ZB Al$_{0.75}$Sc$_{0.25}$N containing 2.08% yttrium (cation basis), stress-free, Al$_{35}$Sc$_{12}$YN$_{48}$ SQS supercell, one configuration by r2SCAN (remark: not checked against measurements) -> energy relative to the wurtzite-type (B4) structure 107.0 meV per formula unit
GaN constrained to the flat-layered hexagonal structure with Sc (41.7% of total cations) progressively filling consecutive cation layers stacked along [0001], Ga$_{28}$Sc$_{20}$N$_{48}$ cell at its equilibrium lattice parameters by LDA (remark: not checked against measurements) -> energy relative to the wurtzite-type (B4) structure 128.4 meV per formula unit